Simulation summary

The reaction [C5H6O2]H* + Ta(NMe2)5 → [C5H6O2]Ta(NMe2)4* + HNMe2 (Ta(NMe2)5 = pentakis(dimethylamido)tantalum) at a full inhibitor layer of acetylacetone (enol) (bound by Hacac → C5H7O2* + ½ H2; 2.5 per nm²) on clean Ru(0001) (1.57 nm² supercell, gas pressure 10 Pa) was studied in transition-state theory on rev-vdW-DF2//r2SCAN+rVV10 (remark: not checked against measurements; with estimated vibrations), where its Arrhenius activation energy for desorption of the gaseous product at 250 °C equals 0.64 eV and its log10 of the rate coefficient for desorption of the gaseous product in s⁻¹ at 250 °C equals 11.0.

Within r2SCAN ΔSCF on r2SCAN+rVV10 geometries, a surface Co atom (bonded to 9 Co, and to N of the adsorbate; level with the adsorbate-free surface's top heavy atom; one of 2 alike) beside reacted NF3 (split into N (on Co) and 3 × F (on Co)) on bare Co(0001) (coverage 1.19 per nm²) (remark: its lab check passed, but had no case like this; other products may be lower; about the mean of a spin-split line) is found to have a Co 2p3/2 core-level shift with respect to the substrate line of 0.18 eV, a Co 2p3/2 initial-state shift vs. the substrate line of 0.17 eV and a core-hole screening contribution to the Co 2p3/2 BE shift relative to the substrate signal of 0.01 eV.

Within HSE06, interstitial H near the interface of amorphous SiO2 on amorphous InGaZnO4 (6.0 Å into the amorphous SiO2 from interface 2, bonded to 1 O at charge +1, bonded to 1 Si at charge -1) (remark: one site in one model; shallow levels aren't counted; its depth differs with its charge) is found to have a most stable charge state over the full EF range of the a-InGaZnO4 bandgap of 1 e.

Within HSE06 on r2SCAN geometries, an O atom (bonded to 1 In and 2 Ga; 3.10 Å from the defect) at an O vacancy (charge 0; the missing O was bonded to 2 Ga and 1 Zn; nearest metals Ga at 1.5 Å, Ga at 1.6 Å, Zn at 1.9 Å, Zn at 3.1 Å and Ga at 3.7 Å) in underdense amorphous InGaZnO4 of density 5.24 g/cm³ (remark: such values missed their lab check; a learned potential made the glass) is found to have a C_Q (e²qQ/h) of ¹⁷O of 6.17 MHz.

Within HSE06, Fe_Mg in magnesium oxide (defect charge +1, spin magnetic moment 5 μB) is found to have a Fe self-force constant (same in all directions) of 16.3 eV/Å².

stepped Ag(100) with a close-packed step and a single Ag adatom was studied in PBEsol (remark: the same calculation in r2SCAN+rVV10 missed its lab check on barriers), where its upper-terrace diffusion barrier (hopping) equals 0.538 eV, its diffusion barrier for hopping along the lower step edge equals 0.332 eV, its E_hop for descent over the step (from the upper edge) equals 0.713 eV, its ES barrier for descent by hopping, E_saddle(step) − E_saddle(terrace) equals 0.223 eV, its step-edge exchange barrier for downward transport, referenced to the adatom at the upper edge equals 0.581 eV and its Ehrlich–Schwoebel barrier for exchange (step-descent saddle energy minus terrace saddle energy) equals 0.091 eV.

P_i in PZT 50/50 (space group R3m, #160) (μi = μi(pure element) for every species) was studied in r2SCAN with HSE06 band edges (remark: a lower state may be missing; an unsure finite-size correction; not checked against measurements), where its midgap formation energy equals 0.84 eV and its favoured charge state with the Fermi energy at the middle of the band gap equals 5 e.

the gas-phase dissociative electron attachment e⁻ + Hacac → CH3C(OH)CHCO + CH3⁻ (parent molecule: acetylacetone (enol)) was studied in ωB97M-V//ωB97X-D3(BJ) (remark: not checked against measurements), where its thermodynamic threshold energy at 0 K equals 3.75 eV.

gaseous VF⁻ (anion of: vanadium monofluoride) was studied in ωB97M-V//ωB97X-D3(BJ), where its spin multiplicity of the ground state equals 4.

Within HSE06, C_O in HZO (space group P-1, #2) (ordered alloy, Wyckoff position 2i with 1 Hf, 2 Zr and 1 O neighbors at an average distance of 2.20 Å) (remark: the host's gap may be too narrow) is found to have a transition level ε(+4/+3) measured from the VBM of 2.49 eV and a transition level ε(+4/+3) measured down from the CBM of 2.95 eV.

An O atom (neighbours Zn at 1.94 Å (which has 5 O), In at 2.04 Å (6 O), In at 2.18 Å (4 O); 3.98 Å from the defect) at an O vacancy (charge 0; the missing O was bonded to 2 In, 1 Ga and 1 Zn; nearest metals Ga at 1.6 Å, In at 1.8 Å, Zn at 2.3 Å, In at 2.7 Å and In at 3.5 Å) in amorphous In-Ga-Zn-O (In:Ga:Zn = 5:1:6) was studied in HSE06 on r2SCAN geometries (remark: such values missed their lab check; a learned potential made the glass), where its C_Q (e²qQ/h) of ¹⁷O equals 3.92 MHz and its quadrupolar asymmetry equals 0.70.

Within r2SCAN+rVV10, Ta in place of Hf paired with N in place of O at the 180° domain wall on (010) in polar orthorhombic (Pca21) HfO2 (sign change of the tetragonal order parameter at a locally Pbca wall, polar sheets in register, charge 0 defect at (x, y, z) = (0, 0, 0) and (0.25, -0.25, -0.25) of the nonpolar parent cell, 3-fold O site, one such defect every 53 Å² of wall) is found to have a minimum Ta bond length at the lowest-energy domain-wall site of 1.91 Å, a Bader charge of Ta at its most stable site at the domain wall of 2.92 e, a minimum N bond length at the lowest-energy domain-wall site of 1.91 Å, a Bader charge of N at its most stable site at the domain wall of -1.61 e, a distance from Ta to its nearest bonded neighbor in the preferred domain of 1.91 Å and a q_Bader(Ta) in the preferred domain of 2.92 e.

A Zn atom (bonded to 4 O and 1 H; to 4 O without the defect; 1.89 Å from the defect) at an O vacancy holding two H (charge +2; as one H on metal and a hydroxyl; the missing O was bonded to 2 Ga and 1 Zn; nearest metals Ga at 1.8 Å, Zn at 1.9 Å, Ga at 2.0 Å, Ga at 3.2 Å and Ga at 3.4 Å) in amorphous In-Ga-Zn-O (In:Ga:Zn = 1:1:4) was studied in r²SCAN (remark: not checked against measurements; a learned potential made the glass; without the cell's charged background, about 0.2 eV higher per unit of positive charge; with the core hole its sign may differ), where its initial-state Zn 1s core-level binding energy shift relative to the Zn average in the defect-free film equals 0.89 eV and its change in the atom's initial-state Zn 1s binding energy on introducing the defect equals 0.82 eV.

Within r2SCAN + SOC, zirconium diarsenide (space group Pnma, #62) (r²SCAN meta-GGA geometry, axes labelled c, a, b from longest to shortest) is found to have a product of bulk resistivity and electron mean free path for current along a, with constant mean free path of 49.7 ×10⁻¹⁶ Ω m², a (ρ₀λ)_b, constant mean free path of 73.4 ×10⁻¹⁶ Ω m², a c-axis ρ₀λ figure of merit in the constant-mean-free-path approximation of 154 ×10⁻¹⁶ Ω m² and a product of bulk resistivity and electron mean free path ρ0λ (constant λ, conductivity averaged over directions) of 74.6 ×10⁻¹⁶ Ω m².

CH3C(O)CHC(CH2)O(a) → CH3C(O)CHCCH2(a) + O(a) on Al3Sc(111)-Al/Sc was studied in r2SCAN+rVV10//rev-vdW-DF2 (remark: the same calculation in rev-vdW-DF2 missed its lab check), where its energy barrier for the surface reaction from the adsorbed initial state equals 0.44 eV.

Within optB88-vdW//rev-vdW-DF2, the reaction CH3CH(CH)CH3* → CH3CH(C)CH3* + H* on Al/Ni-terminated NiAl(110) (remark: the same calculation in rev-vdW-DF2 missed its lab check) is found to have an energy barrier for the surface reaction from the adsorbed initial state of 0.38 eV.

Within PBE0-D3(BJ), gaseous Co(acac)3 (acac: acetylacetonato) is found to have a dipole moment μ of 0.04 D, an energy of the highest-lying occupied molecular orbital of -6.29 eV, a calculated E_LUMO − E_HOMO of 5.30 eV, a ZPVE of 899.6 kJ mol⁻¹, a S°(298 K) of 677 J/(mol K) and a harmonic wavenumber of the strongest infrared band of 1658 cm^-1.

The adsorbed product of the step O-H* + Hf(MeCp)2Me(OMe) → O-Hf(MeCp)2Me* + MeOH on SiO2(101) (α-cristobalite, single SiOH: 4.9 nm⁻²) (surface concentration Γ = 0.61 nm⁻²) was studied in r2SCAN on r2SCAN+rVV10 geometries (remark: the product may have lower forms), where its adsorbate-induced VL shift vs. the surface before adsorption equals -0.64 eV.

Within r²SCAN, an O atom (bonded to 2 Ga and 1 Zn; 2.51 Å from the defect) at an O vacancy holding two H (charge 0; as two H on metals; the missing O was bonded to 1 In, 1 Ga and 2 Zn; nearest metals Zn at 1.7 Å, Ga at 1.9 Å, Zn at 2.3 Å, In at 2.4 Å and Zn at 3.5 Å) in amorphous In-Ga-Zn-O (In:Ga:Zn = 1:3:2) (remark: not checked against measurements; a learned potential made the glass; with the core hole its sign may differ) is found to have an initial-state O 1s core-level binding energy shift relative to the O average in the defect-free film of 0.05 eV and a change in the atom's initial-state O 1s binding energy on introducing the defect of -0.17 eV.

the reaction Ni(iPr-amd)2* → Ni(CH3CH(CH3)NC(CH3)NC(CH3)CH3)(iPr-amd)* + H* on Ni-terminated δ-Ni2Si(100) (axes b < a < c) (iPr-amd: N,N'-diisopropylacetamidinate) was studied in rev-vdW-DF2 (remark: this method missed its lab check; the barrier may be too low, as DFT didn't follow the whole path), where its energy barrier for the surface reaction from the adsorbed initial state equals 0.90 eV and its TS energy vs. gas-phase reactant equals -2.30 eV.

The reaction As-Se + H2O → As-OH + H-Se of one molecule with one As-Se bond in glassy As2Se3 (at one 2.4 Å bond picked for a low transition state and for a low product, with the attacked As bonded to 3 Se, and the leaving Se to 2 As at an angle of 86° to the bond, in the product) was studied in r2SCAN+rVV10 (remark: a learned potential made the glass; the molecule falls apart with next to no barrier), where its d(As–Se) between the attacked and leaving atoms equals 3.59 Å, its separation between the As under attack and the incoming molecule's O equals 1.80 Å, its interatomic distance between the reacting molecule's O and the migrating H equals 4.51 Å and its distance d(Se–H) between the leaving and transferred atoms equals 1.48 Å.

Within ωB97X-D3(BJ), gaseous MoFCl3⁻ (quartet, anion of: trichlorofluoromolybdenum) is found to have a charge on the Mo atom from Hirshfeld population analysis (HPA) of 0.48 e, a charge on the F atom from Hirshfeld population analysis (HPA) of -0.32 e, a least positive chlorine partial atomic charge (Hirshfeld) of -0.41 e, a maximum Cl partial atomic charge (Hirshfeld) of -0.33 e, a Hirshfeld spin population on the Mo atom of 2.52 and a Hirshfeld spin population on the F atom of 0.10.

Within transition-state theory on HSE06-D3(BJ)//r2SCAN+rVV10, the reaction O-H* + Ru(EtCp)2 → O-Ru(EtCp)* + EtCpH (Ru(EtCp)2 = bis(ethylcyclopentadienyl)ruthenium) on (0001) surface of β-Si3N4 with 6.0 OH and 6.0 NH groups per square nanometre (1.50 nm² supercell, gas pressure 10 Pa) (remark: r2SCAN+rVV10 missed its lab check on sticking probabilities; the slab has a lower form) is found to have an Arrhenius activation energy at 250 °C, relative to the adsorbed state of 1.89 eV, a decadic logarithm of the rate coefficient in s⁻¹ for reaction out of the adsorbed state at 250 °C of -5.6, a base-10 logarithm of the reverse rate coefficient in s⁻¹ at 250 °C of 12.1 and a log10 of the reactive uptake coefficient at 250 °C of -18.2.

Mo(C6H6)(CO)3(ads) → Mo(C6H6)(CO)2(ads) + CO(ads) on O-covered Mo(110), initial O coverage 11.4 atoms nm⁻² (periodic surface cell of 1.75 square nanometres) was studied in optB88-vdW//rev-vdW-DF2 (remark: the same calculation in rev-vdW-DF2 missed its lab check on clean surfaces' barriers; the layer has a lower arrangement that the search missed; the layer rearranges into a higher form than its reference, and a lower one may exist), where its TS energy vs. gas-phase reactant equals -1.37 eV.

the gas-phase reaction Cu(hfac)(OH2) → Cu(hfac) + H2O (hfac: hexafluoroacetylacetonato) was studied in a collision-limit estimate on PBE0-D3(BJ) (remark: not checked against measurements), where its common logarithm of an upper bound on the high-pressure-limit rate constant in s⁻¹ at 200 °C equals 7.6, its common logarithm of an upper bound on the high-pressure-limit rate constant in s⁻¹ at 300 °C equals 9.2 and its common logarithm of an upper bound on the high-pressure-limit rate constant in s⁻¹ at 400 °C equals 10.3.

Within DD-PBE0 on HSE06 geometries, a vacancy of Ge next to a vacancy of Ge in diamond-cubic Ge (space group Fd-3m) (at the measured lattice, charge -2, spin 1, about C2h symmetry, nucleus: Ge with 4 Ge at 2.45 to 2.49 Å, 4.41 Å from the atom with the most spin, mean of 2 alike) (remark: the ground state is unsure; probably depends on the cell's size) is found to have a Voronoi spin population of the atom of 0.011 electrons.

Within r²SCAN, Ru hopping between interstitial positions in zinc-blende boron nitride (path: the lowest for long-range travel, charge +2) (remark: not checked against measurements) is found to have a lowest principal value of the migration dipole tensor, P_saddle − ⟨P_ground⟩ with the ground state averaged over its orientations (positive when it dilates the lattice) of -13.5 eV, an intermediate principal value of the saddle-point elastic dipole tensor relative to the orientation-averaged ground state (positive = expansive) of -4.2 eV and a largest principal value of the saddle-point elastic dipole tensor relative to the orientationally averaged ground-state dipole tensor (positive for lattice expansion) of 6.1 eV.

Within scalar-relativistic MP2, a pair of neutral Ca and Sr atoms in vacuum (lowest state found, head-on (180° c.m. scattering), c.m. energies) (remark: not checked against measurements) is found to have a r_min(E = 1000 eV) of 0.556 Å.

Within HSE06 on r2SCAN+rVV10 geometries, polar orthorhombic (Pca2_1) HfO2, Y on 12.5% of cation sites, Ce on 6.25% of cation sites, compensating O vacancies on 3.12% of O sites (unstressed, one Hf26Y4Ce2O62 SQS, +P to −P along the lowest unconstrained path located, 32 f.u. switched) (remark: not checked against measurements; the polar phase is strongly distorted) is found to have a barrier height for polarization switching of 71.2 meV per formula unit.

An O atom (bonded to 4 Zn at 1.94 to 2.32 Å) in amorphous In-Zn oxide (In:Zn = 1:3) (defect-free, quenched sample 4) was studied in r2SCAN with semicore states (remark: such values missed their lab check; a learned potential made the glass), where its C_Q (e²qQ/h) of ¹⁷O equals -2.13 MHz.

the gas-phase dissociative electron attachment e⁻ + CuCl(SMe2) → Cu(SMe2) + Cl⁻ was studied in PBE0-D3(BJ)//ωB97X-D3(BJ) (remark: not checked against measurements), where its thermodynamic threshold energy at 0 K equals 1.37 eV.

The band of the antisymmetric Ga-N stretch of NH bonded to three Ga (mixed with the skeletal bend at NH bonded to three Ga; skeletal bend at Ga bonded to three N and O; 11 modes per cell) on GaN(10-10) passivated with one OH group on every outermost Ga and one H atom on every outermost N (slab model with a cell area of 1.0 nm²) was studied in r2SCAN+rVV10 (remark: less sure, as it couples to atoms that were held), where its minimum harmonic wavenumber among the band's modes equals 567 cm^-1 and its position of the band's highest-lying mode in the harmonic approximation equals 624 cm^-1.